DFT results

Crystal & Symmetry & Case & Method & Remark & Result \\
\hline
NbTiMn$_4$ & F-43m, No. 216 & - & PET-OMat-S (machine-learned potential) & - & aggregate compressional wave velocity V$_P$ 5.568 km/s; polycrystalline shear wave velocity 2.551 km/s; Debye temperature derived from elastic moduli 364.4 K \\
IrCu$_3$ & Pm-3m, No. 221 & - & SCAN+rVV10 & doubtful & mean density of states in a window of roughly ±0.2 eV centred on E$_F$ 0.632 states/eV per atom \\
VWCu$_2$ & Cmmm, No. 65 & - & DFT-LDA & - & E$_f$ 0.23 eV per atom \\
Sn$_3$Si$_5$ & I-42m, No. 121 & - & HSE06 hybrid DFT & - & polycrystalline shear wave velocity 3.423 km/s; Debye temperature derived from elastic moduli 385.4 K \\
In3BP2Sb2 & Cm & - & r2SCAN meta-GGA & - & mass per unit volume 5.323 g/cm^3; ⟨d$_{NN}$⟩ 2.406 Å; unit-cell parameter a 13.98 Å; lattice constant b 4.078 Å; unit-cell edge length c 7.328 Å; β angle of the conventional unit cell 99.49 degrees \\
InGa$_4$As$_2$Sb$_3$ & R3m, No. 160 & [0001] axis strained uniaxially by +0.75% & PET-OMat-S (machine-learned potential) & - & energy relative to the unstrained structure 0.444 meV per atom; uniaxial stress (+ tensile, − compressive) 0.663 GPa \\
Sn$_3$Ge$_3$S$_2$Te$_4$ & Cm, No. 8 & - & r2SCAN meta-GGA & - & electron effective mass 0.21 m₀ \\
InGaAl4P6 & P3m1 & - & r2SCAN meta-GGA & doubtful & c-axis phonon thermal conductivity κ$_{ph}$ at T = 300 K 16.91 W/(m K) \\